Within scalar-relativistic ωB97M-V, an isolated F⁰–Na⁰ atom pair (lowest electronic state found, relative to the separated-atom limit) (remark: not checked against measurements) is found to have an interaction energy at a separation of 1.4 Å of -0.616 eV and an interaction energy at a separation of 1.5 Å of -2.607 eV. gaseous Rh(C2H4)⁺ (triplet, cation of: (ethylene)rhodium) was studied in ωB97X-D3(BJ), where its Rh–C distance (center to ligand) equals 2.202 Å. the Σ17 (334)[1-10] symmetric tilt grain boundary in bcc Ta was studied in DFT-r2SCAN (remark: may include another fault beside the boundary; a lower structure may exist), where its closest Ta-Ta approach equals 2.52 Å. Within DFT-r2SCAN, Cu migration by the vacancy mechanism in Al3Sc (space group Pm-3m) (on Al's site, paired with a vacancy of Al) is found to have a QB(Cu, TS) from Bader charge analysis of -0.99 e, a Cu magnetic moment at the saddle point of 0.0 Bohr magnetons, a defect relaxation volume in the saddle-point configuration of -0.9 Å³, a shortest Cu–Al separation in the transition-state geometry of 2.72 Å and a shortest Cu–Sc separation in the transition-state geometry of 2.86 Å. the gas-phase ion-pair formation e⁻ + BH2(iPr) → BH2⁻ + iPr⁺ + e⁻ was studied in r2SCAN-D4//ωB97X-D3(BJ) (remark: not checked against measurements; a ground state's spin is unsure), where its minimum energy thermochemically required for the reaction at 0 K equals 10.75 eV. Within DD-RSH-CAM, an argon interstitial defect (Ar_i) in periclase (MgO) (remark: the carriers may be the host's own; a lower state may be missing; a charge may not be stable; the guest may have taken a host atom's site; this method missed its lab check on levels) is found to have a ZPL energy for electron capture by the +3 charge state of 7.43 eV, an E_rel (e⁻ capture at q = +3) of 1.64 eV, an average phonon energy for electron capture in charge state +3 of 116 meV, a S (Huang–Rhys, lower bound) for e⁻ capture at q = +3 of 14.1, a configuration-coordinate crossing-point barrier for electron capture by the +3 charge state of 5.09 eV and an emission maximum assuming radiative electron capture by a center of charge +3 of 5.79 eV. thermal-mode ALD Ru on Ru(0001) (precursor: Ru(Me-amd)2(CO)2, co-reactant: SiH4) (doses: 10 Pa for 2 s then 100 Pa for 10 s, with 5 s purges, Me-amd: N,N'-dimethylacetamidinate) was studied in a mean-field microkinetic model on rev-vdW-DF2 (worse than guessing on published processes) (remark: this model missed its lab check; the model has no sink for the precursor's carbon, so any that stays limits growth; no growth of Ru, with solid Si3N4 favoured; that may be false, as this functional puts deposition too far uphill), where its net per-cycle Ru growth at 100 °C equals 0.00 atoms/nm². the reaction Co(EtCp)2(g) + 5 H2(g) → Co(s) + 7 C2H4(g) was studied in RPBE//rev-vdW-DF2 (remark: this method missed its lab check, putting depositions too far uphill), where its electronic energy change of the reaction, ΔE equals 0.42 eV, its ΔrG at 200 °C, pi = 1 bar for every gas equals -0.74 eV, its ΔrG at 300 °C, pi = 1 bar for every gas equals -1.08 eV and its ΔrG at 400 °C, pi = 1 bar for every gas equals -1.40 eV. Within HSE06 on r2SCAN geometries, an O atom (neighbours Zn at 1.91 Å (which has 4 O), Zn at 1.92 Å (4 O), In at 2.19 Å (4 O), Zn at 2.25 Å (4 O); 2.25 Å from the defect) at an O vacancy holding one H (charge +1; as H on metal; the missing O was bonded to 1 In, 1 Ga and 1 Zn; nearest metals Ga at 1.8 Å, In at 2.1 Å, Zn at 2.5 Å, Ga at 2.8 Å and Zn at 3.4 Å) in amorphous In-Ga-Zn oxide (In:Ga:Zn = 1:2:1) (remark: such values missed their lab check; a learned potential made the glass) is found to have a ¹⁷O quadrupolar coupling constant C_Q of -3.54 MHz and a ηQ of 0.83. Within DFT-r2SCAN, zinc blende GaN with Y on 4.17% of the cation sites (stress-free, one quasi-random Ga46Y2N48 cell) (remark: not checked against measurements) is found to have a total energy relative to the wurtzite structure of 20.6 meV per formula unit. Within DD-PBE0 on HSE06 geometries, the complex formed by an oxygen vacancy and aluminum on the hafnium site (V_O–Al_Hf) in monoclinic HfO2 (space group P2_1/c) (charge 0, spin 1/2, on the O site with 3 Hf at a mean 2.08 Å, about C1 symmetry, nucleus: Hf with 7 O at 2.05 to 2.25 Å, 3.38 Å from the atom with the most spin) is found to have a site spin magnetisation (Voronoi-cell integration) of 0.007 electrons. The O atom (of those within 4 Å) whose 1s level changes most at an O vacancy (charge +2) in amorphous Ga-Zn-O with Ga:Zn = 1:1 was studied in LAK on r2SCAN geometries (remark: such values missed their lab check; a learned potential made the glass; some sites include a lasting rearrangement of the glass), where its mean magnitude of the ¹⁷O quadrupolar coupling constant C_Q over 8 sites equals 4.49 MHz, its minimum magnitude of the ¹⁷O quadrupolar coupling constant C_Q over 8 sites equals 1.71 MHz, its unsigned ¹⁷O QCC (C_Q), max. over 8 sites equals 6.29 MHz and its 1σ spread in the magnitude of C_Q(¹⁷O) across 8 sites equals 1.74 MHz. Within r2SCAN+rVV10, one S atom on free-standing monolayer h-BN with a divacancy (landing-site geometry) (remark: bonds of the sheet break open) is found to have a net spin magnetic moment μs of 0.00 Bohr magnetons. gaseous Co(SiCl3)(CO)2 (name: dicarbonyl(trichlorosilyl)cobalt) was studied in ωB97M-V//ωB97X-D3(BJ) (remark: a ground state's spin is unsure; spin-contaminated), where its proportion of the orbital losing an electron on vertical ionization that is not described by the free atoms' occupied shells equals 6 % and its rms radius of the hole orbital for vertical ionization equals 2.1 Å. Mn at the Σ3 (111)[1-10] symmetric tilt grain boundary in bcc Mo (substituting for Mo, 2.91 solute atoms per nm²) was studied in DFT-r2SCAN (remark: the functionals differ on the solute's moment), where its Mn impurity moment equals 2.15 Bohr magnetons. Within RPBE on rescaled rev-vdW-DF2 geometries, Cu_W in W(110) (site depth 2.2 Å) (remark: the same calculation in rev-vdW-DF2 missed its lab check on pure metals) is found to have a substitution energy of Cu for W relative to bulk Cu and bulk W of 1.42 eV and an energy of the impurity at this site relative to the same kind of site 4.4 Å deep (negative means more stable here) of -0.03 eV.